Computed values

Formula & Symmetry & Case & Method & Remark & Result & experiment \\
\hline
ilmenite NiTiO$_3$ & #148 & $\mathrm{Mn_{Ti}}$, x_Mn = 12.5% & HSE06 & not the ground state & calculated largest eigenvalue gap in the neighborhood of the Fermi level 3.540 eV; calculated highest occupied to lowest unoccupied eigenvalue gap 3.540 eV; net magnetic moment of the simulation cell (spin only) 19 μB; largest local magnetic moment (spin contribution) 2.797 μB & - \\
Mg3HgSe4 & Pmn21 & Zn substituting for Hg, 1 in 4 & r2SCAN & - & calculated largest eigenvalue gap in the neighborhood of the Fermi level 2.250 eV; calculated highest occupied to lowest unoccupied eigenvalue gap 2.250 eV & - \\
Zn4SSe2Te & R3m & - & r²SCAN+D3(BJ) & - & calculated largest eigenvalue gap in the neighborhood of the Fermi level 0.943 eV; calculated highest occupied to lowest unoccupied eigenvalue gap 0.943 eV & - \\
Cd$_3$Hg$_2$Se$_2$Te$_3$ & #8 & $\mathrm{Zn_{Cd}}$ (next to 4 Te), 1 out of 9 & HSE06 & - & calculated largest eigenvalue gap in the neighborhood of the Fermi level 0.733 eV; calculated highest occupied to lowest unoccupied eigenvalue gap 0.733 eV & - \\
Cs$_3$Na$_3$As$_2$ & #166 & - & r2SCAN & - & calculated largest eigenvalue gap in the neighborhood of the Fermi level 0.610 eV; calculated highest occupied to lowest unoccupied eigenvalue gap 0.610 eV & - \\
W2Mo2S5Se3 & Cm & Sb substituting for S (site 5 of 5), 20% Sb & optB86b-vdW & - & calculated largest eigenvalue gap in the neighborhood of the Fermi level 0.436 eV; calculated highest occupied to lowest unoccupied eigenvalue gap 0.000 eV & - \\
NaScP$_2$S$_6$ & #43 & $\mathrm{Zr_{Sc}}$, 1 out of 4 & RS-DDH & - & calculated largest eigenvalue gap in the neighborhood of the Fermi level 2.203 eV; calculated highest occupied to lowest unoccupied eigenvalue gap 1.955 eV; net magnetic moment of the simulation cell (spin only) 1 μB; largest local magnetic moment (spin contribution) 0.536 μB & - \\
SrSc$_2$O$_4$ & #227 & neutral $\mathrm{V_{Sr}}$, cell size N$_{atoms}$ = 56 & LDA & - & calculated largest eigenvalue gap in the neighborhood of the Fermi level 3.389 eV; calculated highest occupied to lowest unoccupied eigenvalue gap 0.000 eV & - \\
Ga$_2$BP$_3$ & #156 & - & HSE06 & - & calculated largest eigenvalue gap in the neighborhood of the Fermi level 1.617 eV; calculated highest occupied to lowest unoccupied eigenvalue gap 1.617 eV & - \\
Ag$_4$TeO$_4$S & #198 & - & vdW-DF2 & - & calculated largest eigenvalue gap in the neighborhood of the Fermi level 0.950 eV; calculated highest occupied to lowest unoccupied eigenvalue gap 0.950 eV & - \\
Cs3RbK2Sb2 & P3m1 & - & HSE06 & - & calculated largest eigenvalue gap in the neighborhood of the Fermi level 0.767 eV; calculated highest occupied to lowest unoccupied eigenvalue gap 0.767 eV & - \\
Ba2LuTaO6 & Fm-3m & Mo substituting for Ta, 1 in 4 & HSE06 & doubtful: differences from other cells or methods may come from unequal k-meshes, smearings or other settings & calculated largest eigenvalue gap in the neighborhood of the Fermi level 2.083 eV; calculated highest occupied to lowest unoccupied eigenvalue gap 1.434 eV & - \\
Mg$_2$SiO$_4$ & #36 & - & r²SCAN-L & - & calculated largest eigenvalue gap in the neighborhood of the Fermi level 5.330 eV; calculated highest occupied to lowest unoccupied eigenvalue gap 5.330 eV & Mg2SiO4 (forsterite, Pnma): band gap 7.8 eV \\
InAl$_3$N$_4$ & #38 & - & DD-r²SCANH & - & calculated largest eigenvalue gap in the neighborhood of the Fermi level 3.862 eV; calculated highest occupied to lowest unoccupied eigenvalue gap 3.862 eV & - \\
GdTaO4 & P2/c & Mo substituting for Ta, 12.5% Mo & HISS & doubtful & calculated largest eigenvalue gap in the neighborhood of the Fermi level 3.262 eV & - \\
LaAuSTe & #57 & - & HSE06 & - & calculated largest eigenvalue gap in the neighborhood of the Fermi level 1.172 eV; calculated highest occupied to lowest unoccupied eigenvalue gap 1.172 eV & - \\
BeO & P63/m & neutral H interstitial, 36-atom cell & LDA & doubtful & calculated largest eigenvalue gap in the neighborhood of the Fermi level 3.526 eV & undoped BeO (P63mc): band gap 10.6 eV \\
Y$_2$Sc$_2$GaN$_5$ & #160 & - & DD-PBE0 & - & calculated largest eigenvalue gap in the neighborhood of the Fermi level 1.047 eV; calculated highest occupied to lowest unoccupied eigenvalue gap 1.047 eV & - \\
Cd$_3$Zn$_5$Te$_8$ & #8 & - & r2SCAN & - & calculated largest eigenvalue gap in the neighborhood of the Fermi level 1.264 eV; calculated highest occupied to lowest unoccupied eigenvalue gap 1.264 eV & - \\
Y$_5$Ru$_2$O$_{12}$ & #12 & $\mathrm{Rh_{Ru}}$, 1 out of 4 & r2SCAN & doubtful & calculated largest eigenvalue gap in the neighborhood of the Fermi level 0.391 eV & - \\
litharge (PbO) & - & - & evGW@r²SCAN & - & calculated largest eigenvalue gap in the neighborhood of the Fermi level 1.741 eV; calculated highest occupied to lowest unoccupied eigenvalue gap 1.741 eV & band gap 1.9 eV (litharge (α, tetragonal)) \\
Hf3Zr2S6Se4 & P3m1 & neutral Hf vacancy (next to 6 S), 45-atom cell & HSE06+D3(BJ) & - & calculated largest eigenvalue gap in the neighborhood of the Fermi level 0.870 eV; calculated highest occupied to lowest unoccupied eigenvalue gap 0.870 eV & - \\
Y2LuAlO6 & R-3 & - & PBEsol & - & calculated largest eigenvalue gap in the neighborhood of the Fermi level 4.101 eV; calculated highest occupied to lowest unoccupied eigenvalue gap 4.101 eV & - \\
MgPb$_2$Sn$_3$Te$_6$ & #12 & $\mathrm{Bi_{Sn}}$ (site 2 of 2), x_Bi = 11.1% & PBEsol & - & calculated largest eigenvalue gap in the neighborhood of the Fermi level 0.375 eV; calculated highest occupied to lowest unoccupied eigenvalue gap 0.000 eV & - \\